DFT results

orthorhombic VTi3Si8 (No. 38) / r²SCAN / electronic density of states near the Fermi level (within about 0.4 eV): 0.344 states/eV per atom
MoSeTe, sheet, +1.2% uniaxial strain in its plane, at right angles to a shortest lattice vector / GGA-PBE / E(ε) − E(0): 1.206 meV atom⁻¹ / uniaxial stress (tension positive): 1.007 N/m